[PBEsol+D3] N6Sr (P2_1/m, No. 11): electron effective mass = 2.51 m₀
[r²SCAN+rVV10] Cl4H2Sn2 (P2_1/c, No. 14) (remark: doubtful): electron effective mass = 1.56 m₀
[r²SCAN+D3(BJ)] C7H11NO4 (P2_1, No. 4) (remark: doubtful): electron effective mass = 3.62 m₀
[GLLB-SC] Al2C6Cl10N2S4 (P-1, No. 2), pressurized to 1 GPa (remark: doubtful): electron effective mass = 2.38 m₀
[PBEsol] AgBi2CuO4 (P-6m2, No. 187): electron effective mass = 0.40 m₀
[rVV10] C4H5ClN2O4 (P2_1/c, No. 14), pressurized to 6 GPa: electron effective mass = 2.22 m₀
[r²SCAN+D3(BJ)] Bi7PS12 (Pm, No. 6): electron effective mass = 0.72 m₀
[GAM] Ba3SnS4 (Pmm2): electron effective mass = 0.76 m₀
[PBEsol] GeLiLuNi (F-43m, No. 216): electron effective mass = 0.56 m₀
[PBEsol] NaO8S2Sc (C2/m, No. 12) (remark: doubtful): electron effective mass = 2.38 m₀
[r²SCAN] Br2LiO4Sb3 (Amm2, No. 38): electron effective mass = 0.57 m₀
[r²SCAN] SrPb2SnTe3S (Pm), +1% uniaxial strain along [100]: electron effective mass = 0.35 m₀